Computed values

crystal  symmetry  case  theory  remark  result
Cs₂Ge₂Cl₃Br₃  Cm  -  DFT-LDA  doubtful: the gap is so narrow that the bands may be inverted  harmonic mean of the directional hole effective masses 0.029 m_e
Mg₃Cd₂Be₃S₈  Cmm2  -  DFT (PBEsol)  -  harmonic mean of the directional hole effective masses 0.599 m_e
Sc₄In₂AlGaN₈  Fmm2  -  DFT (PBEsol)  doubtful  harmonic mean of the directional hole effective masses 0.588 m_e
NaLiMg₂F₆  Amm2  -  PBEsol+D3(BJ)  doubtful  harmonic mean of the directional hole effective masses 2.207 m_e
Te₂MoO₉  P3̄m1  -  DFT (PBEsol)  doubtful  harmonic mean of the directional hole effective masses 1.252 m_e
ilmenite-type lithium niobate  -  -  GLLB-SC  -  harmonic mean of the directional hole effective masses 2.083 m_e
Bi₂TeSe₂  C2/m  isolated sheet, 2 ML  PBE+D3(BJ)  -  harmonic mean of the directional hole effective masses 0.359 m_e
ScInGa₂Al₄O₁₂  P1  -  DFT (PBEsol)  doubtful  harmonic mean of the directional hole effective masses 4.275 m_e
GaTe  R3m  sheet, 1 layer  PBE+D3(BJ)  -  harmonic mean of the directional hole effective masses 2.168 m_e
Y₄HfZr₃O₁₄  R3̄m  -  PW91  doubtful  harmonic mean of the directional hole effective masses 0.920 m_e
Na₂Li₄MnCl₈  I4/mmm  -  DFT (PBE)  doubtful  harmonic mean of the directional hole effective masses 2.961 m_e
HgZnSnSe3S  P1  -  DFT (PBEsol)  -  harmonic mean of the directional hole effective masses 0.242 m_e; energy relative to the composition-weighted average of HgZnSnS₄ and HgZnSnSe₄ in their I4̄ forms 1.407 meV/atom
Hf₂SnSiO₈  Pm  -  DFT (PBE)  -  harmonic mean of the directional hole effective masses 1.911 m_e
ScIn₂N₃  Cmc2₁  -  r2SCAN meta-GGA  doubtful  harmonic mean of the directional hole effective masses 3.425 m_e
MgGeO3  C2/m  -  DFT-LDA  doubtful  harmonic mean of the directional hole effective masses 3.134 m_e
WMoSe4  Pmma  sheet, 1 layer  r2SCAN+D3(BJ)  -  harmonic mean of the directional hole effective masses 0.507 m_e
Sc₄AlInN₆  Pm  -  DFT (PBE)  doubtful  harmonic mean of the directional hole effective masses 0.649 m_e
Hf₂TiSnS₈  Cm  -  PBE+D3(BJ)  -  harmonic mean of the directional hole effective masses 0.643 m_e
SnSi₂HfO₈  Pmmm  -  DFT (PBEsol)  -  harmonic mean of the directional hole effective masses 1.500 m_e
In6Ga6TeS2Se9  P31m  -  DFT-LDA  -  harmonic mean of the directional hole effective masses 0.122 m_e
Sc₆InGaAl₄N₁₂  P1̄  -  DFT (PBE)  -  harmonic mean of the directional hole effective masses 0.597 m_e
InGaSe₂  R3m  -  PBE+D3(BJ)  -  harmonic mean of the directional hole effective masses 0.119 m_e; modulus of rigidity (Hill average) 16.96 GPa; isotropic Young's modulus in the Voigt–Reuss–Hill (VRH) scheme 42.58 GPa; C11 75.91 GPa; C12 21.76 GPa
MgPbO2  P4mm  -  rVV10  -  harmonic mean of the directional hole effective masses 1.193 m_e
Ge₂Hf₃SiN₈  Pm  -  LAK  doubtful  harmonic mean of the directional hole effective masses 1.527 m_e
MgCdZn₃Se₅  Imm2  -  DFT (PBEsol)  -  harmonic mean of the directional hole effective masses 0.289 m_e; modulus of rigidity (Hill average) 21.56 GPa; isotropic Young's modulus in the Voigt–Reuss–Hill (VRH) scheme 57.61 GPa; polycrystalline Poisson's ratio ν (Hill average) 0.336; longitudinal wave speed cL in a polycrystal 4.184 km/s
hafnium trisulfide  P2₁/m  isolated sheet, 2 ML  DFT-LDA  -  harmonic mean of the directional hole effective masses 0.458 m_e
Hf₄SnGeSi₂O₁₆  P4̄m2  -  DFT (PBE)  doubtful  harmonic mean of the directional hole effective masses 3.073 m_e
Tl₃SbS₄  I4̄3m  -  WC  -  harmonic mean of the directional hole effective masses 0.707 m_e
BaCaMo₂O₈  I4̄  -  DFT (PBEsol)  doubtful  harmonic mean of the directional hole effective masses 2.485 m_e
InGa₃P₃Sb  P1  -  DFT (PBEsol)  -  harmonic mean of the directional hole effective masses 0.119 m_e
W₂Se₃S  Cm  isolated sheet, 2 ML  r2SCAN+D3(BJ)  -  harmonic mean of the directional hole effective masses 1.163 m_e
ScInGaAlO₆  R3  -  WC  doubtful  harmonic mean of the directional hole effective masses 1.910 m_e